Simulation summary

With r2SCAN+rVV10, we obtain for a free-standing (111) slab of polar orthorhombic (Pca21) Hf₀.₅Zr₀.₅O₂ with 5 cation layers ([001] polar axis, Hf and Zr on alternating atomic planes, HF adsorbed on both surfaces at 1 per 45 Å² each) (remark: not checked against measurements) a change from the bulk in the spacing between cation layers 1 and 2 (counted from the polarization's positive face) of -1.5 %, a change from the bulk in the spacing between cation layers 2 and 3 (counted from the polarization's positive face) of 0.9 %, a change from the bulk in the spacing between cation layers 3 and 4 (counted from the polarization's positive face) of 0.9 % and a change from the bulk in the spacing between cation layers 4 and 5 (counted from the polarization's positive face) of 0.3 %.
With r2SCAN+rVV10, we obtain for a free-standing (110) film of 6 cation layers cut from tetragonal (P42/nmc) HfO2 (indexed on a 3.6 × 3.6 × 5.2 Å cell, with 2 × (O replaced by NH) on each face per 26 Å² cell) (remark: not checked against measurements; it may have no barrier to the lower form; only metastable) a change from the bulk in the spacing between cation layers 1 and 2 (counted from the surface, mean of both faces) of -0.4 %, a change from the bulk in the spacing between cation layers 2 and 3 (counted from the surface, mean of both faces) of 1.0 % and a change from the bulk in the spacing between cation layers 3 and 4 (counted from the surface, mean of both faces) of 0.5 %.
With r2SCAN+rVV10, we obtain for an unsupported (110) nanosheet comprising 8 cationic layers of m-ZrO₂ (P21/c) (39 Å² surface cell, 3 HF added to each of the top and bottom faces) (remark: not checked against measurements) a change from the bulk in the spacing between cation layers 1 and 2 (counted from the surface, mean of both faces) of 4.4 %, a change from the bulk in the spacing between cation layers 2 and 3 (counted from the surface, mean of both faces) of -2.4 %, a change from the bulk in the spacing between cation layers 3 and 4 (counted from the surface, mean of both faces) of 2.5 % and a change from the bulk in the spacing between cation layers 4 and 5 (counted from the surface, mean of both faces) of -1.3 %.